Calculated properties

Task: estimate the HSE06 result for a Si atom (bonded to 3 O at 1.63 to 1.64 Å and 1 Si at 2.27 Å; 1.1 Å from the defect's centre; 0.3 Å into the Si0.75Ge0.25 from the interface) at a regular Si-Si bond (charge 0; 1.4 Å into the Si0.75Ge0.25 from the interface) in a stack of SiO2 on the (001) surface of Si0.75Ge0.25 constrained in plane to the silicon lattice (remark: one small model of the interface; the alloy is an ordered stand-in; atoms move off their sites).
Answer: ground-state intrinsic atomic orbital (IAO) charge on the silicon atom 1.47 e

Q: What does HSE06 give for a Si atom (bonded to 4 Si at 2.34 to 2.37 Å; 3.9 Å from the defect's centre; 8.8 Å into the Si from the interface) at a Si vacancy (charge 0; 8.8 Å into the Si from the interface) in a stack of (001)Si/SiO2 structure (model no. 3) (remark: one small model of the interface)?
A: The ground-state intrinsic atomic orbital (IAO) charge on the silicon atom is 0.00 e.

Task: estimate the HSE06 result for a Si atom (bonded to 2 O at 1.59 to 1.62 Å and 2 N at 1.77 Å; 1.6 Å into the amorphous SiO2 from the interface at the Si face (0001) of 4H-SiC) in a stack of nitrogen-containing SiO2 on the ±(0001) surfaces of 4H-SiC (remark: one small model of the interface).
Answer: ground-state intrinsic atomic orbital (IAO) charge on the silicon atom 1.66 e

Q: What does HSE06 give for a Si atom (bonded to 4 O at 1.60 to 1.64 Å; 2.1 Å into the amorphous SiO2 from the SiO2/HfO2 interface nearest the channel's lower face) in a stack of HfO2/SiO2 on Si(001) (model 2) (remark: one small model of the interface)?
A: The ground-state intrinsic atomic orbital (IAO) charge on the silicon atom is 1.82 e.